crystal & system & theory & remark & result \\
\hline
dissociation of adsorbed CH2 into adsorbed CH and H on Mo(111) & - & harmonic transition-state theory on r2SCAN+rVV10//rev-vdW-DF2 & the same calculation in rev-vdW-DF2 missed its lab check on barriers & log10 of the forward rate constant in s⁻¹ (200 °C) 11.2; log10 of the forward rate constant in s⁻¹ (300 °C) 11.5; log10 of the forward rate constant in s⁻¹ (400 °C) 11.7; log10 of the backward rate constant in s⁻¹ (300 °C, per site at unit coverages) 5.8 \\
reaction Ru(C2H5)Cp(CO)2* → Ru(C2H4)Cp(CO)2* + H* on Ru(0001) precovered with 7.5 NH per nm² & 1.59 nm² cell & harmonic transition-state theory on optB88-vdW//rev-vdW-DF2 & the same calculation in rev-vdW-DF2 missed its lab check on clean surfaces' barriers; may be too fast, as any rise to the separated fragments isn't counted & log10 of the forward rate constant in s⁻¹ (200 °C) 1.7; log10 of the forward rate constant in s⁻¹ (300 °C) 3.5; log10 of the forward rate constant in s⁻¹ (400 °C) 4.7; log10 of the reaction probability per collision from the gas (300 °C, if the layer doesn't block it) -0.6 \\